{"formula": "magnesium ditelluride", "sg": "#58", "case": "(010)-oriented surface, 10.6 Å thick layer", "xc": "DFT-LDA", "CBM depth below vacuum [eV]": 4.31}
{"formula": "fluorite-type platinum dialuminide", "case": "point defect Mn_Pt, 1 out of 8", "xc": "HSE06 hybrid DFT", "substitution energy [eV]": 4.12}
{"formula": "ScZrIn", "sg": "#194", "xc": "r2SCAN meta-GGA", "density of states within about 0.4 eV of the Fermi energy [states/eV per atom]": 1.137}
{"formula": "Ti2NAs", "sg": "R3m", "case": "(11-20) surface, 9.4 Å film", "xc": "DFT (PBEsol)", "WF [eV]": 4.04}
{"formula": "Zr3Pd2In", "sg": "P4/mmm", "xc": "MACE-MPA-0 (machine-learned potential)", "K_0 [GPa]": 112}
{"formula": "In5S7", "sg": "C2/m", "case": "(110) surface, 10.8 Å film", "xc": "rev-vdW-DF2", "density of states within about 0.2 eV of the Fermi energy [states/eV per atom]": 0.252}
{"formula": "In3GaN4", "sg": "R-3m", "case": "(11-20) surface, 4.8 Å film", "xc": "r2SCAN meta-GGA", "computed bandgap [eV]": 0.00}
{"formula": "CsRbAuP", "sg": "#11", "case": "neutral point defect H_i, 32-atom supercell", "xc": "r2SCAN+D4", "remark": "doubtful", "net μ_spin per cell [μB]": 0.447, "highest spin moment of any atom [μB]": 0.018}